DFT results

Crystal, Symmetry, Case, Theory, Remark, Highest zone-center phonon frequency [cm-1]
LiIn2Sn, Fm-3m, -, BLYP, without LO-TO splitting, 74
CdZnSSe, Pmm2, "ε_[001] = -1.6%, uniaxial", Stillinger-Weber (force field), without LO-TO splitting, 430